With r²SCAN+rVV10 shifted to the HSE06 gap, we obtain for Pt3TeS8 (R-3m) a real part of the refractive index at 589 nm with the electric field perpendicular to c of 4.07 and a refractive index at 589 nm for light polarized along c of 3.78.
Calculations on YAg2BiSe4 (P2/m) with r²SCAN shifted to the HSE06 gap yield a refractive index at 589 nm for light polarized along a of 4.19, a refractive index at 589 nm for light polarized along b of 4.57 and a refractive index n for 589 nm light polarised normal to (001) of 4.70.
With r²SCAN shifted to the HSE06 gap, we obtain for LiSr3RuO6 (R-3c) a real part of the refractive index at 589 nm with the electric field perpendicular to c of 2.21 and a refractive index at 589 nm for light polarized along c of 2.28.
With r²SCAN shifted to the HSE06 gap, we obtain for BaBi2O6 (Fddd) a refractive index at 589 nm for light polarized along a of 2.12, a refractive index at 589 nm for light polarized along b of 2.09 and a refractive index at 589 nm for light polarized along c of 2.11.
Calculations on La2SiO4(CN2) (P-1) with r²SCAN shifted to the HSE06 gap yield a refractive index n for 589 nm light polarised at 34° to the c axis of 1.83, a n (λ = 589 nm, E at 47° to a) of 1.84 and a refractive index for 589 nm light polarised at an angle of 41° to the b-axis of 2.13.
Calculations on KBa2PaO5 (Immm) with r²SCAN shifted to the HSE06 gap yield a refractive index at 589 nm for light polarized along a of 1.86, a refractive index at 589 nm for light polarized along b of 1.86 and a refractive index at 589 nm for light polarized along c of 1.93.
Calculations on MnSn2O2Br2 (C2/m) with r²SCAN+U+rVV10 shifted to the HSE06 gap yield a refractive index n for 589 nm light polarised normal to (001) of 2.25, a refractive index at 589 nm for light polarized along b of 2.37 and a refractive index at 589 nm for light polarized along a of 2.57.
With r²SCAN+rVV10 shifted to the HSE06 gap, we obtain for Cs2(N3)Br (P4/mbm) a real part of the refractive index at 589 nm with the electric field perpendicular to c of 1.84 and a refractive index at 589 nm for light polarized along c of 1.65.
With r²SCAN shifted to the HSE06 gap, we obtain for HoAlTeO6 (P-31c) a real part of the refractive index at 589 nm with the electric field perpendicular to c of 1.86 and a refractive index at 589 nm for light polarized along c of 1.83.
With r²SCAN+rVV10 shifted to the HSE06 gap, we obtain for Rb2B2S5 (Pnma) a refractive index at 589 nm for light polarized along a of 2.03, a refractive index at 589 nm for light polarized along b of 1.70 and a refractive index at 589 nm for light polarized along c of 2.16.
Calculations on Na2PdO3 (C2/m) with r²SCAN shifted to the HSE06 gap yield a refractive index n for 589 nm light polarised normal to (001) of 2.32, a refractive index at 589 nm for light polarized along b of 2.61 and a refractive index at 589 nm for light polarized along a of 2.62.
Calculations on AgCu3S2 (Ibam) with r²SCAN shifted to the HSE06 gap yield a refractive index at 589 nm for light polarized along a of 2.90, a refractive index at 589 nm for light polarized along b of 2.77 and a refractive index at 589 nm for light polarized along c of 3.01.
With r²SCAN shifted to the HSE06 gap, we obtain for Sr2Bi2O5 (Pnma) a refractive index at 589 nm for light polarized along a of 2.09, a refractive index at 589 nm for light polarized along b of 2.15 and a refractive index at 589 nm for light polarized along c of 2.22.
Calculations on Tl2YBiS4 (P2/m) with r²SCAN+rVV10 shifted to the HSE06 gap yield a n (λ = 589 nm, E at 12° to a) of 3.48, a refractive index at 589 nm for light polarized along b of 3.57 and a refractive index n for 589 nm light polarised at 30° to the c axis of 3.70.
With r²SCAN+rVV10 shifted to the HSE06 gap, we obtain for CdGa2Br2Cl6 (P-3) a real part of the refractive index at 589 nm with the electric field perpendicular to c of 1.78 and a refractive index at 589 nm for light polarized along c of 1.86.
Calculations on CsTlRuF6 (Imm2) with r²SCAN shifted to the HSE06 gap yield a refractive index at 589 nm for light polarized along a of 1.62, a refractive index at 589 nm for light polarized along b of 1.62 and a refractive index at 589 nm for light polarized along c of 1.63.